DFT results

wurtzite indium antimonide [P6<sub>3</sub>mc], (11-20) surface plane, 9.4 Å thick film by DFT-PBE -> surface formation energy 0.3 J/m²
hafnium tantalum carbide (HfTa<sub>2</sub>C<sub>3</sub>) [P2/m] by DFT-PBE (remark: doubtful: it includes the strain energy of another functional's geometry) -> formation enthalpy -0.8 eV per atom
palladium ditelluride [P-3m1] by DFT-PBE -> density of states N(E) averaged over approximately E<sub>F</sub> ± 0.2 eV 0.494 states/eV per atom, mean Fermi speed 6.361 10⁵ m/s
rock salt zirconium nitride, neutral vacancy on the N sublattice, in the zirconium-rich limit, using a cell of 32 atoms by DFT-PBEsol -> formation enthalpy -0.4 eV